DFT results

compound, space group, method, remark, result
BiIr₂SbS₂, #4, hybrid DFT (HSE06), -, calculated min. direct gap 1.97 eV
Ba₄CoTi₃O₁₁, #35, DFT (r2SCAN), -, calculated bandgap 1.27 eV
CaTiN2, P4/nmm, hybrid DFT (HSE06), -, calculated min. direct gap 1.91 eV
Ca₄AlAsS₄, #156, DFT (r2SCAN), -, mean atomic volume 23.2 Å3/atom
LiCdCrF₆, #163, r2SCAN+U, the magnetic order is undecided, largest atomic magnetic moment 2.41 μB; saturation magnetisation μ_0M_s 0.33 T; energetic preference for ferromagnetism over the lowest-lying alternative ordering 0.0 meV per magnetic atom
SrMgF₄ (strontium magnesium tetrafluoride), #63, PBE0, -, calculated bandgap 9.30 eV
Lu₃S₄, #220, DFT (PBE), -, calculated density 7.96 g/cm³; E_hull (compound itself excluded from the hull) 128 meV per atom; cohesion energy 5.38 eV/atom; D(EF) 0.64 per eV per atom
MgBeTe₂, #122, r2SCAN+rVV10, -, mean atomic volume 27.4 Å3/atom
Sr₂TaVO₆, #12, r2SCAN+U, -, enthalpy of formation -3.25 eV/atom
TlAuBr2Cl2, C2/c, r2SCAN+rVV10, -, calculated density 6.12 g/cm³; E_hull (compound itself excluded from the hull) -9 meV per atom; cohesion energy 2.61 eV/atom
W₂FeB₂, #71, DFT (r2SCAN), -, enthalpy of formation -0.36 eV/atom
Li₆Ni₂N₃, #38, DFT (r2SCAN), -, enthalpy of formation -0.39 eV/atom